Computed values

sodium monophosphide (NaP) (P4/mmm)
functional: PBEsol
theoretical density: 2.636 g/cm³
nearest-neighbor distance averaged over all atoms: 2.781 Å
unit-cell edge length a: 2.781 Å
cell parameter along the c axis: 4.396 Å
average of the 12 shortest interatomic distances from the P site: 2.893 Å